We ran hybrid DFT (HSE06) on a Fe atom occupying a Si lattice site in beta-N₄Si₃ (charge -2, spin 2, about Cs symmetry, nucleus: N with 2 Si at 1.64 to 1.65 Å and 1 Fe at 1.95 Å, 1.95 Å from the atom with the most spin, mean of 2 alike) and found that its isotropic ¹⁴N hyperfine coupling a is 1.38 MHz, its axial ¹⁴N hyperfine coupling b (A∥ = a + 2b) is -0.50 MHz, its quadrupole coupling eQVzz/h of ¹⁴N is 1.10 MHz, its field-gradient asymmetry η is 0.67, its net spin on the atom (in its Voronoi cell) is 0.064 electrons and its net s spin on the atom (in its PAW sphere) is 0.002 electrons.

When the net deposition reaction Ni(CH₂CHCH₂)₂ (g) + 2 SiH₃N(CH₃)₂ (g) -> NiSi₂ (s) + 2 CH₃CHCH₂ (g) + 2 CH₃NCH₂ (g) + 3 H₂ (g) is calculated with RPBE//rev-vdW-DF2 (remark: this method missed its lab check, putting depositions too far uphill), the electronic reaction energy is -0.26 eV, the reaction free energy with each gas at 1 bar (200 °C) is -3.07 eV, the reaction free energy with each gas at 1 bar (300 °C) is -3.59 eV and the reaction free energy with each gas at 1 bar (400 °C) is -4.12 eV.

When the reaction AsH3 → AsH2* + H* (with the H going to the surface's O) on amorphous Al2O3 with 7.2 OH per nm² (1.11 nm² cell) is calculated with optB88-vdW//r2SCAN+rVV10 (remark: not checked against measurements; one patch of a glass that a learned potential made; the slab has a lower form), the reaction energy (from the separated reactants to the adsorbed products, with the surface annealed) is -0.05 eV.

We ran LAK on r2SCAN geometries on an O atom (bonded to 2 In and 1 Ga at 1.81 to 2.23 Å) in amorphous multicomponent oxide with In, Ga and Zn cations in a mole ratio of 5:1:6 (no defects, quench #2) (remark: such values missed their lab check; a learned potential made the glass) and found that its quadrupole coupling C_Q of ¹⁷O is 4.16 MHz.

When the N_O defect in a-In-Ga-O (In/Ga = 2/1) (O site, d(O–Ga) = 1.92, 1.93 Å and d(O–In) = 2.12, 2.17 Å in the pristine structure) is calculated with HSE06 (relaxed in HSE06) (remark: a learned potential made the glass; not checked against measurements, and a related check on crystals missed; one site in one model), the reaction energy of filling the O vacancy (negative if favourable) (from ½N2, charge 0 when empty and -1 when filled, Fermi level at the conduction band minimum) is -0.19 eV and the reaction energy of filling the O vacancy (negative if favourable) (from ½N2, charge +2 when empty and -1 when filled, Fermi level at the conduction band minimum) is 0.23 eV.

When GaN (hexagonal, P63mc) with 6.25% Cd occupancy on the Ga site (2.7×10²¹ cm⁻³) (periodically repeated neutral dopants, lattice constants fixed at the undoped r2SCAN values, no SOC) is calculated with DFT (r2SCAN) (remark: not checked against measurements; its carriers are neither clearly free nor bound; the valence band edge is ill-defined), the calculated mean energy of the minority-spin impurity band in the gap (above the valence band edge) is 0.35 eV, the calculated bottom of the minority-spin impurity band in the gap (above the valence band edge) is -0.05 eV, the calculated top of the minority-spin impurity band in the gap (above the valence band edge) is 0.62 eV, the filling of the minority-spin impurity band in the gap is 18 %, the share on Cd of the minority-spin impurity band in the gap is 16 % and the share on Cd's neighbors of the minority-spin impurity band in the gap is 63 %.

We ran DFT (r2SCAN) on Bi on Ge's site in diamond-cubic Ge (Fd-3m) (charge +1) and found that its on-site force constant of Bi (in any direction) is 10.9 eV/Å².

We ran PBE0-D3(BJ)//ωB97X-D3(BJ) on the pre-reaction complex for the gas-phase abstraction reaction Zn(C₂H₅)₂ + Cl → Zn(C₂H₄)(C₂H₅) + HCl (doublet spin state) (remark: not checked against measurements) and found that its enthalpy at 298 K relative to the separated reactants is -214.6 kJ/mol.

When a Zn atom (bonded to 5 O at 1.98 to 2.34 Å) in amorphous InGaZnO4 (cooled at 270 K/ps) (defect-free, quenched sample 5) is calculated with DFT (r2SCAN) (remark: such values missed their lab check; a learned potential made the glass), the quadrupole coupling C_Q of ⁶⁷Zn is -22.8 MHz and the field-gradient asymmetry η is 0.71.

When an extra V atom in amorphous SiO2 (charge +2, mean over cells' lowest sites) is calculated with DFT (r2SCAN) (remark: a learned potential made the glass), the Bader charge of V is 1.56 e and the net spin moment is 3 μB.

We ran r2SCAN+rVV10//rev-vdW-DF2 on Mo(cyclo[C(CHCH₃)CHCHCHCHCH])(ads) on molybdenum (321) (remark: the same calculation in rev-vdW-DF2 missed its lab check) and found that its formation energy (against Mo(s), CH4(g) and H2(g)) is 6.22 eV.

We ran transition-state theory on r2SCAN+rVV10 on the reaction Ti-O + NH3 → Ti-NH2 + H-O of one molecule with one Ti-O bond in non-crystalline TiO₂ (one bond selected for low E_TS, r = 1.92 Å, CN(attacked Ti) = 5 O, CN(leaving O) = 3 Ti, θ(Ti–O–Ti) = 105° and 114° relative to the bond) (remark: not checked against measurements; a learned potential made the glass; other bonds change too; the search is unsure in glasses with a metal; the attacked bond doesn't fully break; no tunnelling or back reaction) and found that its log10 of the rate per bond in s⁻¹ (in equilibrium with the gas at 1 bar, 400 °C) is 0.2 and its log10 of the rate per bond in s⁻¹ (in equilibrium with the gas at 1 bar, 900 °C) is 2.3.

When an O atom (neighbours In at 2.09 Å (which has 6 O), In at 2.09 Å (5 O), In at 2.23 Å (5 O); 3.59 Å from the defect) at an O vacancy (charge +2; the missing O was bonded to 3 In; nearest metals In at 2.5 Å, In at 2.9 Å, In at 3.2 Å, In at 3.6 Å and In at 3.8 Å) in amorphous In₂O₃ (a-In₂O₃) is calculated with LAK on r2SCAN geometries (remark: such values missed their lab check; a learned potential made the glass; includes a lasting rearrangement of the glass), the quadrupole coupling C_Q of ¹⁷O is 4.36 MHz and the field-gradient asymmetry η is 0.33.

When the gas-phase reaction CH3CH(CH3)NCHCHO → CH3CHNCHCHO + CH3 is calculated with a collision-limit estimate on ωB97M(2)//PBE0-D3(BJ) with Lindemann falloff (remark: not checked against measurements), the log10 of an upper bound on the rate constant in s⁻¹ (300 °C, in 100 Pa of N2) is -8.4.

We ran ωB97M-V//ωB97X-D3(BJ) on the gas-phase ligand-exchange reaction Ga(C₂H₅)₃ + AlH₃ → GaH(C₂H₅)₂ + AlH₂(C₂H₅) (remark: not checked against measurements) and found that its reaction enthalpy at 298 K is -9.5 kJ/mol, its Gibbs energy of reaction at 100 °C and 1 bar is -23.1 kJ/mol, its Gibbs energy of reaction at 200 °C and 1 bar is -27.3 kJ/mol, its Gibbs energy of reaction at 300 °C and 1 bar is -31.6 kJ/mol and its Gibbs energy of reaction at 400 °C and 1 bar is -36.0 kJ/mol.

When the reaction Ru(Cp)* + H* → Ru* + CpH* on Ru(10-11) is calculated with harmonic transition-state theory on RPBE//rev-vdW-DF2 (remark: the path may rise further; only an estimate, as no saddle converged), the log10 of the forward rate constant in s⁻¹ (200 °C, per site at unit coverages) is -17.8, the log10 of the forward rate constant in s⁻¹ (300 °C, per site at unit coverages) is -12.7, the log10 of the forward rate constant in s⁻¹ (400 °C, per site at unit coverages) is -9.1 and the log10 of the backward rate constant in s⁻¹ (300 °C, per site at unit coverages) is -1.5.

We ran DFT (PBEsol) on H atoms dispersed at random in the lattice interstices of W (Im3̄m, no. 229) (12.0 for every 100 atomic sites of the perfect crystal) and found that its shortest distance from H to the nearest H is 2.18 Å, its shortest distance from H to the nearest W is 1.81 Å and its shortest distance from W to the nearest W is 2.62 Å.

We ran DFT (r2SCAN) on Cd replacing Zn at the I_2 fault, (0001) plane, in OZn (P6₃mc, no. 186) (charge state 0) (remark: not checked against measurements) and found that its segregation energy (on the site nearest the fault plane, negative if bound) is -0.022 eV and its change in the fault energy per 1% of sites (estimated for a dilute random solution) is 0.6 mJ/m².

When a missing Zr atom in SiZr₂ (I4/mcm, no. 140) is calculated with PBEsol + dilute-defect thermodynamics with r2SCAN vibrations (remark: the same calculation in r2SCAN missed its lab check on diffusion in compounds), the log10 of the equilibrium concentration per lattice site at 400 °C (stoichiometric crystal) is -27.6, the log10 of the equilibrium concentration per lattice site at 400 °C (0.2 at.% excess Si) is -22.6 and the log10 of the equilibrium concentration per lattice site at 400 °C (0.2 at.% excess Zr) is -33.5.

When C₂H₂ adsorbed on Ir(111) with an Si precoverage of 16.5 nm⁻² (slab area 1.03 × 10⁻¹⁴ cm² per cell) is calculated with r2SCAN+rVV10//rev-vdW-DF2 (remark: the same calculation in rev-vdW-DF2 missed its lab check on clean surfaces; the surface itself rearranges; the layer has a lower arrangement that the search missed; the layer is metastable), the adsorption energy (negative if bound) is -3.76 eV and the change in adsorption energy from the clean surface (positive if weaker) is -0.38 eV.

We ran PBE0-D3(BJ)//ωB97X-D3(BJ) on dissociative electron capture by gaseous SiH(SiH₃)₂ to give Si(SiH₃)₂ + H⁻ (remark: not checked against measurements) and found that its thermochemical threshold energy at 0 K is 2.55 eV.

We ran RPBE//rev-vdW-DF2 on the reaction SiCl3CH3* → CH3* + SiCl3* on Ni(111) (remark: the path may rise further; only an estimate, as no saddle converged; further bonds break past the saddle) and found that its energy of the transition state relative to the gas-phase reactant is 1.15 eV.

We ran r2SCAN+rVV10//rev-vdW-DF2 on CH₃CH* decomposition to CH₃* + CH* on an Si-terminated MnP-type RhSi(011) slab with axes labelled so that b < a < c (remark: the same calculation in rev-vdW-DF2 missed its lab check) and found that its activation barrier from the adsorbed reactant is 2.05 eV.

When a Ga atom (bonded to 4 O at 1.80 to 1.87 Å) in amorphous In-Ga-Zn oxide (In:Ga:Zn = 3:1:2) (defect-free, quenched sample 3) is calculated with DFT (r2SCAN) (remark: such values missed their lab check; a learned potential made the glass), the quadrupole coupling C_Q of ⁷¹Ga is 9.6 MHz and the field-gradient asymmetry η is 0.82.